Formula; Case; Functional; Remark; Result
gaseous Ni(O2CH); name: (formato)nickel; ωB97M-V//ωB97X-D3(BJ); -; multiplicity of the electronic ground state 2
gaseous Ir(CO)4; -; ωB97M-V//PBE0-D3(BJ); -; ground-state spin multiplicity (2S+1) 2
gaseous Cu(hfac)2(NH2Me); hfac: hexafluoroacetylacetonato; ωB97M-V//PBE0-D3(BJ); -; ground-state spin multiplicity (2S+1) 2
gaseous PtF⁺; cation of: platinum monofluoride; ωB97M-V//ωB97X-D3(BJ); a ground state's spin is unsure; multiplicity of the electronic ground state 3
gaseous RhCp(PF3)⁻; anion of: (cyclopentadienyl)(trifluorophosphine)rhodium; ωB97M-V//ωB97X-D3(BJ); -; multiplicity of the electronic ground state 2
gaseous TiEtCl2⁺; cation of: dichloro(ethyl)titanium; ωB97M-V//ωB97X-D3(BJ); -; multiplicity of the electronic ground state 1
gaseous In(O2CH); name: (formato)indium; ωB97M-V//ωB97X-D3(BJ); -; multiplicity of the electronic ground state 1
gaseous SnH2Et⁻; anion of: ethyldihydridotin; ωB97M-V//ωB97X-D3(BJ); -; multiplicity of the electronic ground state 1
gaseous RuH(CO)3⁺; cation of: tricarbonylhydridoruthenium; ωB97M-V//ωB97X-D3(BJ); -; multiplicity of the electronic ground state 1
gaseous IrCp(NCMe)⁺; cation of: (acetonitrile)(cyclopentadienyl)iridium; ωB97M-V//ωB97X-D3(BJ); -; multiplicity of the electronic ground state 2
gaseous TiI3⁺; cation of: titanium triiodide; ωB97M-V//ωB97X-D3(BJ); -; multiplicity of the electronic ground state 1
gaseous FeCp(CO); name: carbonyl(cyclopentadienyl)iron; ωB97M-V//ωB97X-D3(BJ); -; multiplicity of the electronic ground state 4
gaseous SnEt2; -; ωB97M-V//PBE0-D3(BJ); -; ground-state spin multiplicity (2S+1) 1
gaseous ZrBr3; -; ωB97M-V//PBE0-D3(BJ); -; ground-state spin multiplicity (2S+1) 2
gaseous BiI⁻; anion of: bismuth monoiodide; ωB97M-V//ωB97X-D3(BJ); a ground state's spin is unsure; multiplicity of the electronic ground state 2
gaseous Ir(SiH3); name: (silyl)iridium; ωB97M-V//ωB97X-D3(BJ); -; multiplicity of the electronic ground state 3
gaseous WO(OMe)⁻; anion of: methoxooxotungsten; ωB97M-V//ωB97X-D3(BJ); a ground state's spin is unsure; multiplicity of the electronic ground state 3
gaseous ZrF(NH2)⁺; cation of: amidofluorozirconium; ωB97M-V//ωB97X-D3(BJ); -; multiplicity of the electronic ground state 2
gaseous GaH2; -; ωB97M-V//PBE0-D3(BJ); -; ground-state spin multiplicity (2S+1) 2
gaseous VCl4⁻; anion of: vanadium tetrachloride; ωB97M-V//ωB97X-D3(BJ); -; multiplicity of the electronic ground state 3
gaseous RhF4; -; ωB97M-V//PBE0-D3(BJ); -; ground-state spin multiplicity (2S+1) 4
gaseous Sn(MeCp)2; -; ωB97M-V//PBE0-D3(BJ); -; ground-state spin multiplicity (2S+1) 1
gaseous HfCp2(OMe)⁺; cation of: bis(cyclopentadienyl)(methoxo)hafnium; ωB97M-V//ωB97X-D3(BJ); -; multiplicity of the electronic ground state 1
gaseous W(NtBu)2; name: bis(tert-butylimido)tungsten; ωB97M-V//ωB97X-D3(BJ); spin-contaminated; multiplicity of the electronic ground state 1